Calculated properties

TaCoMo [Imma], (1,1) superlattice by EAM (force field) -> bulk elastic modulus 176 GPa
Ta<sub>4</sub>Al<sub>3</sub>Si<sub>3</sub> [P2/c], (2,2) superlattice by PET-OMat-S (machine-learned potential) -> bulk elastic modulus 152 GPa
SrMg<sub>2</sub>Ge<sub>2</sub> [I4/mmm] by PET-OMat-S (machine-learned potential) -> bulk elastic modulus 44 GPa
Pd<sub>4</sub>Si [Cmmm] by PET-OMat-S (machine-learned potential) -> bulk elastic modulus 152 GPa; vs experiment: Pd4Si (amorphous): bulk modulus = 178.5 GPa
Y<sub>2</sub>SeSF<sub>2</sub> [P2/m], (1,1) superlattice by PET-MAD-S 1.6 (machine-learned potential) -> bulk elastic modulus 68 GPa
NiSiGe [P4/nmm], (1,1) superlattice by DFT-PBEsol -> bulk elastic modulus 140 GPa
CuIrAl4 [P4/mmm], 1 + 1 superlattice by PET-OMAD-S (machine-learned potential) -> bulk elastic modulus 107 GPa
ZrTiMo2Mg2C2 [P3m1], 1 + 1 superlattice by PET-OMat-S (machine-learned potential) -> bulk elastic modulus 100 GPa
ZrHfSi2 [Pmn21] by PET-MAD-S 1.6 (machine-learned potential) -> bulk elastic modulus 134 GPa
MoSi2-type Au<sub>2</sub>Al [I4/mmm] by PET-OMat-S (machine-learned potential) -> bulk elastic modulus 126 GPa
NbMoW6 [Pmmn], 2 + 2 superlattice by DFT-PBEsol -> bulk elastic modulus 299 GPa
Sc<sub>2</sub>Ti<sub>2</sub>GaGe [P4mm], (1,1) superlattice by PET-OMat-S (machine-learned potential) -> bulk elastic modulus 87 GPa